compound & theory & remark & result & lab value \\
\hline
Pd(111) on HfSiO4(100) (zircon structure) & r²SCAN+rVV10 with HSE06 band edges & - & n-type barrier height 3.26 eV & - \\
Fm-3m TiN(100) on Fm-3m BaO(100) & r²SCAN+rVV10 with HSE06 band edges & this method failed a lab check: a barrier's change between two metals on one substrate & n-type barrier height 0.0476 eV; p-type barrier height 3.18 eV & - \\
ζ-Fe2N-type W₂C (010)/wurtzite-derived Zn₂PN₃ (100) Schottky contact & r²SCAN+rVV10 with HSE06 band edges & this method failed a lab check: a barrier's change between two metals on one substrate & n-type barrier height 1.82 eV; p-type barrier height 2.40 eV & - \\
hexagonal Pt₂B (101̄0)/cubic ZnSe (110) Schottky contact, fit 2 & r²SCAN+rVV10 with HSE06 band edges & this method failed a lab check: a barrier's change between two metals on one substrate & n-type barrier height 1.08 eV; p-type barrier height 1.26 eV & - \\
body-centered cubic Ta (111)/cubic HfO₂ (111) Schottky contact & r²SCAN+rVV10 with HSE06 band edges & this method failed a lab check: a barrier's change between two metals on one substrate & n-type barrier height 1.78 eV; p-type barrier height 3.65 eV & - \\
interface between Pt (111) and lithium niobate-type LiTaO₃ (101̄0) & r²SCAN+rVV10 with HSE06 band edges & - & n-type barrier height 2.07 eV & - \\
CaGe₂/Si (111) & r²SCAN with HSE06 band edges & - & n-type barrier height 0.200 eV; p-type barrier height 0.919 eV & - \\
Mg(0001) on YF3(010) (β-YF3 structure) & r²SCAN+rVV10 with HSE06 band edges & - & n-type barrier height 2.70 eV & - \\
hexagonal WN (0001)/hexagonal MoS₂ (0001) Schottky contact, fit 2 & r²SCAN+rVV10 with HSE06 band edges & this method failed a lab check: a barrier's change between two metals on one substrate & n-type barrier height 0.744 eV; p-type barrier height 0.702 eV & - \\
face-centered cubic Pt (111)/cubic InP (110) Schottky contact, fit 4 & r²SCAN+rVV10 with HSE06 band edges & this method failed a lab check: a barrier's change between two metals on one substrate & n-type barrier height -0.0940 eV; p-type barrier height 1.48 eV & Pt on InP: Schottky barrier for electrons 0.51 eV (n-type), Schottky barrier for holes 0.72 eV ((100) face, p-type, in air) \\
interface between Cd (0001) and BaO-terminated cubic perovskite-type BaSnO₃ (001) & r²SCAN+rVV10 with HSE06 band edges & - & n-type barrier height -0.0906 eV & - \\
P6/mmm SrAg5(10-10) on P-1 Mg2V2O7(001) & r²SCAN+rVV10 with HSE06 band edges & this method failed a lab check: a barrier's change between two metals on one substrate & n-type barrier height 0.386 eV; p-type barrier height 3.84 eV & - \\